Calculations on the breakup of surface-bound Ir(CH2CHCH2)(CO)3 into adsorbed Ir(CH2CHCH2)(CO)2 and CO fragments on the (211) face of iridium already carrying 2.2 CH2CHCH2 per square nanometer (slab area 1.82 × 10⁻¹⁴ cm² per cell) with rev-vdW-DF2 (remark: this method missed its lab check on clean surfaces' barriers; it may split as it lands) yield a barrier height from the adsorbed reactant to the transition state of 0.24 eV.
With r²SCAN+rVV10//rev-vdW-DF2, we obtain for Al(C2H5)I adsorbed on Al/Cu-terminated θ-CuAl2 (101) slab (remark: the same calculation in rev-vdW-DF2 missed its lab check) a formation energy ΔEf with respect to solid aluminum and gaseous CH4, HI and H2 of -0.74 eV.
Calculations on O loss from MoO2* to give MoO* and O* on the Si-terminated (110) facet of Mo3Si already carrying 14.8 Si adatoms per nm² (slab area 1.35 × 10⁻¹⁴ cm² per cell) with rev-vdW-DF2 (remark: this method missed its lab check on clean surfaces' barriers; the surface itself rearranges; a ligand has nearly left the adsorbed molecule; the layer has a lower arrangement that the search missed; the saddle has no imaginary mode on a rigid slab; a lower path, on which other bonds change too, may exist; the barrier may be too low, as DFT didn't follow the whole path) yield a barrier height from the adsorbed reactant to the transition state of 0.40 eV.
With r2SCAN meta-GGA, we obtain for a nearest-neighbor Si_N–B_Si pair in β-Si3N4 (on N bonded to 3 Si at 1.73 Å on average, magnetization 0 μB per cell at charge +2 and 1 μB per cell at charge +1) (remark: this method missed its lab check) an E(2+/+) - E_VBM of 0.85 eV and an E_CBM - E(2+/+) of 4.14 eV.
Calculations on an O atom (neighbours Ga at 1.79 Å (which has 4 O), Ga at 1.80 Å (4 O)) in amorphous Ga-Zn oxide (Ga:Zn = 1:1) (defect-free, quenched sample 8, rearranged to a lower form, 1 eV broadening, energy scale calibrated to ZnO's measured peak) with r²SCAN with a full core hole (remark: such values missed their lab check; a learned potential made the glass) yield an O K-edge NEXAFS peak position (5th of 5) of 547.4 eV.
With PBEsol on r²SCAN geometries, we obtain for the point defect Bi_Sc in Al3Sc (#221) (Δμi ≤ 0 and vacancy E_f ≥ 0 as the only bounds on the rich limits, no limits from other compounds) (remark: not checked against measurements) a solution energy of Bi under Al-rich conditions, relative to bulk Bi of 2.69 eV and a solution energy of Bi under Sc-rich conditions, relative to bulk Bi of 4.58 eV.
With PBEsol on r²SCAN geometries, we obtain for Co_i in Si-rich a-SiN:H with 13 at.% H (in charge state 0, mean value across supercells) (remark: not checked against measurements; the glass is a bond-switching model; charge or spin leaves the guest in some cells; an electronic state is unsure; a lower path may be missing) a migration barrier over 10 Å from the lowest-energy site of 2.68 eV.
With HSE06 at r²SCAN's lattice, we obtain for a nearest-neighbor H_i–Y_La pair in A-type La2O3 (Cs-symmetric defect, net charge -1) a H–O separation averaged over 6 neighbours of the defect's hydrogen atom (70-site supercell, single-k-point sampling) of 2.568 angstrom.
Calculations on an O atom (neighbours Ga at 1.88 Å (which has 4 O), Ga at 1.95 Å (5 O), Ga at 1.95 Å (4 O); 3.85 Å from the defect) at an O vacancy (charge 0; the missing O was bonded to 2 Ga and 1 Zn; nearest metals Ga at 1.5 Å, Ga at 1.6 Å, Zn at 2.7 Å, Ga at 3.0 Å and Ga at 3.5 Å) in amorphous In-Ga-Zn-O (In:Ga:Zn = 1:4:1) with r2SCAN meta-GGA (remark: such values missed their lab check; a learned potential made the glass) yield a ¹⁷O quadrupolar coupling constant C_Q of 5.59 MHz and an electric field gradient asymmetry parameter of 0.36.
With r2SCAN meta-GGA, we obtain for an O atom (bonded to 1 Ga and 2 Zn; 3.44 Å from the defect) at an O vacancy with one H 3.1 Å away (charge -1; as H on metal; the missing O was bonded to 2 Ga and 1 Zn; the metals nearest to the vacant site are In at 1.8 Å, Zn at 2.1 Å, Ga at 2.7 Å, In at 3.0 Å and Ga at 3.1 Å) in amorphous In-Ga-Zn-O (In:Ga:Zn = 1:1:2) (remark: not checked against measurements; a learned potential made the glass; it may ionize in a larger cell; metals trap two of the electrons, and in HSE06 such forms are almost never as stable as charge +1; without the cell's charged background, about 0.2 eV higher per unit of positive charge; with the core hole its sign may differ) an initial-state contribution to the O 1s binding energy shift from the average over O atoms in the defect-free film of -0.14 eV and a change in the atom's initial-state O 1s binding energy on introducing the defect of -0.11 eV.
Calculations on the gas-phase formation of SnH4 and CH4 from SnH3(CH3) and H2 by protonolysis with ωB97M-V//ωB97X-D3(BJ) yield an Eckart tunnelling factor κ at 100 °C for the highest TS of 1200, an Eckart tunnelling factor κ at 200 °C for the highest TS of 12, an Eckart tunnelling factor κ at 300 °C for the highest TS of 4 and an Eckart tunnelling factor κ at 400 °C for the highest TS of 2.5.
Calculations on Cl substituted for Ni at the coincidence interface of bilayer graphene on Pnma NiSi(010) (1.13 nm² per solute atom, 4:21 coincidence of surface unit cells, 12.6° in-plane rotation, strain in graphene of 2.4% and 1%) with RPBE+D4 (remark: the same calculation in r2SCAN missed its lab check; an idealized interface, with no sites tried inside the graphene; its dispersion energy is unsure; its electronic state is unsure) yield a solute-induced change in the work of separation per solute atom in the Rice-Wang model, solute on the NiSi side after fracture (negative = embrittling) of -1.17 eV.